{"formula": "NaMn2Br6", "sg": "C2/m", "xc": "PBE", "net magnetic moment [μB/atom]": 0.00}
{"formula": "MgTiH4", "sg": "P4/mmm", "xc": "r2SCAN", "largest atomic moment [μB]": 0.82, "magnetisation [T]": 0.00, "size of the spin polarisation at Fermi level [%]": 0.0, "lead of parallel spins over the best other order [meV per magnetic atom]": -110.8}
{"formula": "Lu2Hf4O11", "sg": "Cm", "xc": "DD-r2SCANH with spin-orbit coupling", "calculated band gap [eV]": 6.76}
{"formula": "RbFeBeAs2", "sg": "Cmme", "xc": "r2SCAN+rVV10", "calculated band gap [eV]": 0.86}
{"formula": "ScZrBi", "sg": "I4/mmm", "xc": "PBE", "bulk modulus [GPa]": 74}
{"formula": "ordered In0.5Al1.5Te3", "sg": "P1", "xc": "HSE06", "calculated band gap [eV]": 1.78}
{"formula": "double perovskite Lu2NiIrO6", "xc": "r2SCAN+U", "net magnetic moment [μB/atom]": 0.10}
{"formula": "NaMgBi", "sg": "Pnma", "xc": "r2SCAN", "net magnetic moment [μB/atom]": 0.00}
{"formula": "ICl3", "sg": "P-1", "xc": "HSE06", "calculated band gap [eV]": 2.58}
{"formula": "Mg5Ag", "sg": "P-62m", "case": "treated as non-magnetic", "xc": "r2SCAN", "density [g/cm³]": 3.04, "cohesive energy [eV/atom]": 1.95, "states at Fermi level [per eV per atom]": 0.28}
{"formula": "MnRuCl6", "sg": "R3", "xc": "r2SCAN+U+rVV10", "largest atomic moment [μB]": 4.41, "magnetisation [T]": 0.00}
{"formula": "HoSeF", "sg": "P4/nmm", "xc": "HSE06", "remark": "4f levels left out", "calculated band gap [eV]": 1.78}
{"formula": "TbCr2B6", "sg": "Immm", "xc": "PBE", "volume [Å³/atom]": 9.2}
{"formula": "CoPdP", "sg": "P-62m", "xc": "PBE", "net magnetic moment [μB/atom]": 0.00}
{"formula": "BaSrRe2O6", "sg": "P4/mmm", "xc": "r2SCAN", "volume [Å³/atom]": 12.9}
{"formula": "LaGa2H", "sg": "P-6m2", "xc": "r2SCAN", "net magnetic moment [μB/atom]": 0.00}
{"formula": "SbO2F", "sg": "I4/m", "xc": "r2SCAN+rVV10", "volume [Å³/atom]": 14.1}
{"formula": "NaCa4As3", "sg": "P1", "case": "gap: HSE06, wavelength: 589, thickness: 500", "xc": "r2SCAN with independent particles and HSE06's gap, at long wavelengths", "long-wave refractive index by independent particles": 2.74, "long-wave birefringence by independent particles": 0.100}
{"formula": "Ca3TeO6", "sg": "P2_1/c", "xc": "G0W0 with spin-orbit coupling", "calculated band gap [eV]": 6.34}
{"formula": "hexagonal CsCuCl3", "sg": "P6_122", "xc": "r2SCAN+rVV10", "formation energy [eV/atom]": -1.48}
{"formula": "LiNbN2", "sg": "Pmma", "xc": "r2SCAN", "formation energy [eV/atom]": -1.13}
{"formula": "Ce2Ni2Cd", "sg": "P4/mbm", "xc": "PBE", "formation energy [eV/atom]": -0.37}
{"formula": "cadmium thiogallate (CdGa2S4)", "xc": "vdW-DF3-opt2", "density [g/cm³]": 4.02, "energy above competing phases [meV/atom]": -25, "measured": "density 4.03 g/cm³ (defect chalcopyrite)"}
{"formula": "KOH·4H2O", "sg": "Amm2", "case": "no spin", "xc": "r2SCAN+rVV10", "density [g/cm³]": 1.83, "cohesive energy [eV/atom]": 3.57}